First-principles data

[r2SCAN] LaRhP (I41md, #109): EFG V_zz (P) = -1.19 ×10²¹ V/m², η of the EFG at P = 0.43
[r²SCAN+U] Mn15CrO32 (C2/m, #12): EFG V_zz (Cr) = 6.90 ×10²¹ V/m², η of the EFG at Cr = 0.01, modulus of the chromium nuclear quadrupole coupling e²Qq/h = 25.0 MHz, highest nuclear quadrupole resonance frequency of chromium = 12.5 MHz